DFT results

Task: estimate the hybrid DFT (HSE06) result for a Ti_i center in rhombohedral bismuth(III) telluride (R-3m, rhombohedral) (remark: this charge state isn't settled).
Answer: shortest Ti–Te bond length, q = +3 2.84 Å and shortest Ti–Te bond length, q = +2 2.90 Å

Task: estimate the RPBE result for a cluster of 3 Ta atoms on Mo(110) precovered with 0.5 ML of O at threefold sites in a (2×1) pattern (lowest energy found, reactions with the surface allowed) (remark: the same calculation in r2SCAN+rVV10 missed its lab check; it reacts with the surface, and a lower structure may well be missing).
Answer: energy gain per atom on clustering of isolated adatoms (positive if clustering is favorable) 1.33 eV, formation energy per atom relative to the bulk metal -0.04 eV and energy released per atom on forming the adsorbed cluster from free gas-phase atoms (positive if exothermic) 7.52 eV

Q: What does HSE06 on r²SCAN geometries give for an O atom (bonded to 1 Ga and 3 Zn at 1.86 to 2.16 Å) in amorphous multicomponent oxide with In, Ga and Zn cations in a mole ratio of 2:1:3 (non-defective cell, melt-quench realization 6) (remark: such values missed their lab check; a learned potential made the glass; the sign means little, as η is near 1)?
A: The nuclear quadrupole coupling constant C_Q of ¹⁷O is -3.64 MHz.

Q: What does DFT (r2SCAN) give for a Ga atom (bonded to 4 O; to 5 O without the defect; 2.50 Å from the defect) at an O vacancy (charge +2; the missing O was bonded to 2 Ga and 1 Zn; nearest metals Zn at 1.9 Å, Ga at 2.5 Å, Ga at 2.8 Å, Ga at 2.8 Å and Ga at 3.2 Å) in non-crystalline Ga-Zn oxide of metal composition Ga:Zn = 2:1 (remark: such values missed their lab check; a learned potential made the glass; the sign means little, as η is near 1)?
A: The nuclear quadrupole coupling constant C_Q of ⁷¹Ga is 6.0 MHz and the η (EFG) is 0.98.

Task: estimate the RPBE result for an isolated W adatom at the A-type step (square microfacet) of Re(0001) (remark: the same calculation in r2SCAN+rVV10 missed its lab check on metal adatoms).
Answer: adsorption energy at the base of the step, with respect to an isolated atom (negative means binding) -7.255 eV

Q: What does HSE06 on r²SCAN geometries give for In-site-doped InN (P63mc, [Sn]/([Sn]+[In]) = 6.25%, N_Sn = 2.0×10²¹ cm⁻³) (periodic charge-neutral doping, pristine r2SCAN lattice constants, SOC not included) (remark: not checked against measurements)?
A: The E_F − E_C (undoped host with the same number of electrons in jellium) is 2.175 eV.

Task: estimate the RPBE//rev-vdW-DF2 result for Pt(CH3)2(CO)2 adsorbed on Si-terminated PtSi(011) (axes b < a < c) precovered with 15.8 Si per nm² (1.58 nm² cell) (remark: the same calculation in rev-vdW-DF2 missed its lab check on clean surfaces; the surface itself rearranges; it may split as it lands; the search may have missed a lower arrangement of the layer).
Answer: ΔE_ads relative to the clean surface (positive = weaker adsorption) 0.22 eV

Task: estimate the PBEsol on rescaled r²SCAN geometries result for the Al_Si–C_Ni pair with C off-center in nickel monosilicide (Pnma, orthorhombic) (MnP-type structure, 96-site supercell, pair separation 4.11 Å, ideal site separation 4.09 Å, 1 shared host neighbour(s), C coordinated by 4 Si and 1 Ni) (remark: not checked against measurements; may include binding to the vacancy beside C; the interaction reaches far, so further shells and periodic images may matter).
Answer: binding energy of the complex (positive if association is favoured) 0.080 eV

Q: What does DFT-PBEsol give for Fe_2 cluster on the clean GaN(10-10) surface (most stable structure located, not reacted with the substrate) (remark: the same calculation in r2SCAN+rVV10 missed its lab check)?
A: The formation energy per atom relative to the bulk metal is 1.95 eV and the energy released per atom on forming the adsorbed cluster from free gas-phase atoms (positive if exothermic) is 3.71 eV.

Task: estimate the LAK on r²SCAN geometries result for an O atom (neighbours Ga at 1.79 Å (which has 4 O), Zn at 1.89 Å (3 O), Zn at 1.97 Å (4 O); 3.08 Å from the defect) at an O vacancy holding one H (charge 0; as H on metal; the missing O was bonded to 4 Zn; nearest metals Zn at 1.9 Å, Zn at 2.0 Å, Zn at 2.1 Å, Zn at 2.4 Å and Zn at 3.6 Å) in amorphous Ga-Zn oxide (Ga:Zn = 1:5) (remark: a learned potential made the glass; this form is never the stable one in HSE06).
Answer: s-projected atomic spin population (PAW sphere) 0.005 electrons and spin-up minus spin-down p occupancy of the atom's PAW sphere 0.053 electrons

Q: What does r²SCAN+rVV10 give for the band of the Ru-O stretch of O bonded to C and Ru (mixed with the skeletal bend at Ru bonded to four O; one mode per cell) at the reacting site after the step O-Ru(C5H5)* + HCOOH → O-Ru(O2CH)* + CpH (earlier: RuCp2 binds at O-H and loses Cp as CpH) on α-cristobalite SiO2(101) with 4.9 single silanols per nm² (1.6 nm² cell) (remark: the product may have lower forms; less sure, as it couples to atoms that were held)?
A: The portion of the band attributable to the stated motion is 52 %.

Task: estimate the rev-vdW-DF2 result for an ordered monolayer of the carboxylic acid C12H24O3 (R-COOH → RCOO* + ½ H2, R = 11-hydroxyundecyl) on bare Rh(111) surface (molecules packed at 4.6 per nm², 2 to a cell) (remark: this kind of calculation missed its lab check; such tilts were far too large).
Answer: average tail tilt angle from the surface normal 37 degrees

Q: What does r²SCAN-D4/SMD//B3LYP-D4 give for H3PO4-mediated In–O bond scission in the In2O3 model cluster In(OH)2(H2O)-OIn(OH)2(H2O) in water (1 M etchant, 3 more waters treated explicitly, bond from the metal to the incoming group forms first) (remark: this method missed its lab check; includes the metal's uptake of water; the metal may hold too few waters; forms with a further bridge, which can be much lower, were left out)?
A: The Gibbs free energy of association of the separated reactants into the reactant complex at 25 °C is -107.2 kJ/mol, the Gibbs free energy of the first transition state (In-O bond formation) relative to the separated reactants at 25 °C is -98.1 kJ/mol, the G_rel of the 1st intermediate (intact bond, new metal-bound group other than H2O, T = 25 °C, referenced to separated reactants) is -136.4 kJ/mol, the Gibbs free energy of TS2 (In–O bond formation with H transfer) relative to the separated reactants at 25 °C is -121.6 kJ/mol, the relative Gibbs energy ΔG of INT2 (bond uncleaved, incoming non-water group bound to the metal, 25 °C, separated reactants as zero) is -129.1 kJ/mol and the Gibbs energy ΔG of the In–O bond-breaking transition state TS3 at 25 °C referenced to infinitely separated reactants is -92.2 kJ/mol.

Q: What does DFT (LDA) give for a bilayer of PtSSe (Se-Pt-S from the bottom) on PtSSe (S-Pt-Se from the bottom) sliding from AbC AcB to AbC BaC stacking (stacking listed bottom to top, anions in uppercase) (remark: not checked against measurements)?
A: The shear DW energy (FK model) is 0.991 eV/nm, the tensile DW energy (FK model) is 1.642 eV/nm and the tensile DW width (FK model) is 4.44 nm.

Q: What does rev-vdW-DF2 give for the reaction Al(Me-amd)(C2H5)2* → Al(Me-amd)(C2H5)* + C2H5* on Al-terminated NiAl(100) (Me-amd: N,N'-dimethylacetamidinate) (remark: this method missed its lab check; a bond is so stretched that an adsorbate may be little more than its pieces)?
A: The reaction barrier measured from the adsorbed reactant is 0.51 eV.

Task: estimate the HSE06-D3(BJ)//r²SCAN+rVV10 result for the ligand transfer F* + SiCl4 → Cl* + SiFCl3, which hands Cl to a top Hf atom (originally bonded to 6 F; already with 2 Cl in place of as many F) on HfF4 (100) surface (simulation cell with a 1.52 nm² cross-section parallel to the surface) (remark: r2SCAN+rVV10 missed its lab check on barriers; other bonds change too).
Answer: E_a,rev (from the adsorbed products) 1.39 eV

Q: What does hybrid DFT (HSE06) give for C_B-C_N in h-boron nitride (at the measured lattice, charge -1, spin 1/2, about C2v symmetry, nucleus: C with 1 C at 1.40 Å and 2 N at 1.41 to 1.42 Å, part of the defect and with the most spin)?
A: The principal ¹³C hyperfine coupling constant of smallest magnitude is 11.6 MHz, the ¹³C hyperfine principal value A_2 (intermediate in magnitude) is 11.8 MHz, the ¹³C hyperfine tensor eigenvalue with the largest absolute value is 168 MHz and the core spin-polarisation contribution to the ¹³C Fermi contact term is -63.6 MHz.

Task: estimate the RPBE-D3//r²SCAN+rVV10 result for CF2 adsorbed on bare monoclinic ZrO2(001) (coverage 0.93 per nm², intact) (remark: not checked against measurements; the surface is metastable, as it has a lower form; at best metastable, as a reacted form is lower in r2SCAN+rVV10; a bond of the surface opens).
Answer: binding energy to the surface (negative if bound) -0.54 eV

Task: estimate the rev-vdW-DF2 result for Os(CO)4Cl2 as a crystalline solid (crystalline molecular solid, C2/c symmetry, primitive-cell Z = 2).
Answer: calculated density 3.126 g cm⁻³, length of the unique-axis lattice vector 10.296 Å and lowest zone-centre optical phonon wavenumber 26 cm^-1

Q: What does r²SCAN + Kubo-Greenwood on PBEsol geometries give for randomly distributed substitutional Ni on Ti sites in titanium disilicide (Fddd, orthorhombic) (mean over directions with stationary atoms, defect-to-lattice-site ratio 2.9:100, or 9% of the titanium positions)?
A: The ρ_0 is 111 micro-ohm cm and the residual resistivity per unit defect concentration is 39 μΩ cm per % of sites.

Task: estimate the DFT (r2SCAN) result for Cd on Al's site at the threading screw (c-type) dislocation in AlN (P63mc) (Burgers vector [0001], line along [0001], lowest core structure found, one defect per 10.0 Å of line) (remark: not checked against measurements).
Answer: (0/-1) transition level above the bulk valence band maximum for the defect at the dislocation core 1.63 eV and (0/-1) transition level above the bulk valence band maximum for the defect in bulk material 0.66 eV

Task: estimate the LAK on r²SCAN geometries result for an O atom (bonded to 2 Ga and 1 Zn; 2.82 Å from the defect) at an O vacancy holding one H (charge -1; as H on metal; the missing O was bonded to 1 Ga and 2 Zn; nearest metals Ga at 1.7 Å, Zn at 2.0 Å, Zn at 2.3 Å, Zn at 2.8 Å and Ga at 3.6 Å) in non-crystalline Ga-Zn oxide of metal composition Ga:Zn = 1:1 (remark: such values missed their lab check; a learned potential made the glass; it may ionize in a larger cell; metals trap two of the electrons).
Answer: nuclear quadrupole coupling constant C_Q of ¹⁷O 4.58 MHz

Task: estimate the DFT (r2SCAN) result for Zn-doped GaSb (F-43m, 5.5×10²⁰ cm⁻³, 3.12% of Ga sites substituted) (non-SOC calculation, ordered array of charge-neutral dopants, undoped r2SCAN+rVV10 cell parameters) (remark: not checked against measurements).
Answer: ε_v − ε_F 0.249 eV and E_CBM − E_F 0.757 eV

Q: What does harmonic transition-state theory on RPBE//rev-vdW-DF2 give for (CH3)2NNH2* dissociation to CH3N(CH2)NH2* + H* on CH2CHCHCH2/Ru(0001) with 2.0 CH2CHCHCH2 species/nm² (1.02 nm² of surface per periodic cell) (remark: may be too fast, as any rise to the separated fragments isn't counted; the reactant is unbound in this method, so this means little)?
A: The base-10 logarithm of the forward reaction rate constant in s⁻¹ at 200 °C is 6.0, the base-10 logarithm of the forward reaction rate constant in s⁻¹ at 300 °C is 7.2 and the base-10 logarithm of the forward reaction rate constant in s⁻¹ at 400 °C is 8.0.